compound, system, theory, remark, bond dissociation energy at 0 K [eV]
gas-phase dissociation GeMe3(OH) → GeMe3 + OH, -, B2GP-PLYP-D3(BJ)//ωB97X-D3(BJ), not checked against measurements, 4.56
the gas-phase dissociation WO3 → WO2 + O, -, r²SCAN-D4//ωB97X-D3(BJ), not checked against measurements, 6.37
gas-phase dissociation ZrEt → Zr + C2H5, -, r²SCAN-D4//ωB97X-D3(BJ), not checked against measurements; a ground state's spin is unsure; an atom's spin-orbit lowering may be too small, 2.39
gas-phase dissociation MoO(Me-amd) → Mo(Me-amd) + O, "Me-amd: N,N'-dimethylacetamidinato", CCSD(T)//ωB97X-D3(BJ), not checked against measurements; some of this molecule's thresholds have a large triples correction, 7.28
removal of one chlorine atom from an isolated MoO₂HCl molecule to leave MoO₂H, -, r²SCAN-D4//ωB97X-D3(BJ), not checked against measurements, 4.59
gas-phase dissociation GeEt → Ge + C2H5, -, r²SCAN-D4//ωB97X-D3(BJ), not checked against measurements; an atom's spin-orbit lowering may be too small, 2.30
removal of one hydrogen atom from an isolated C₂H₅I molecule to leave CH₃CHI, parent molecule: iodoethane, B2GP-PLYP-D3(BJ)//ωB97X-D3(BJ), not checked against measurements, 4.10
removal of one fluorine atom from an isolated SiHF₂ molecule to leave SiHF, -, PBE0-D3(BJ)//ωB97X-D3(BJ), not checked against measurements, 5.23
removal of one oxygen atom from an isolated SeO₂(OH) molecule to leave SeO(OH), -, B2GP-PLYP-D3(BJ)//ωB97X-D3(BJ), not checked against measurements, 2.44
"gas-phase dissociation Rh(C4H6) → Rh + 1,3-C4H6", ligand: butadiene, CCSD(T)//ωB97X-D3(BJ), not checked against measurements; some of this molecule's thresholds have a large triples correction; a ground state's spin is unsure; an atom's spin-orbit lowering may be too small, 2.15
Re + Br dissociation channel of the isolated ReBr molecule, -, CCSD(T)//ωB97X-D3(BJ), "not checked against measurements; includes a large, rough spin-orbit shift; a ground state's spin is unsure", 2.51
gas-phase dissociation SiH2(OiPr) → SiH2 + OiPr, -, B2GP-PLYP-D3(BJ)//ωB97X-D3(BJ), not checked against measurements, 3.89
the gas-phase dissociation TiCl(OMe) → Ti(OMe) + Cl, -, ωB97M-V//ωB97X-D3(BJ), not checked against measurements; a ground state's spin is unsure, 5.28
gas-phase dissociation SiPhCl3 → SiPhCl2 + Cl, -, r²SCAN-D4//ωB97X-D3(BJ), not checked against measurements, 4.60
the gas-phase dissociation BF → B + F, -, r²SCAN-D4//ωB97X-D3(BJ), not checked against measurements, 7.72
the gas-phase dissociation SiHMe2 → SiHMe + CH3, -, B2GP-PLYP-D3(BJ)//ωB97X-D3(BJ), not checked against measurements, 2.75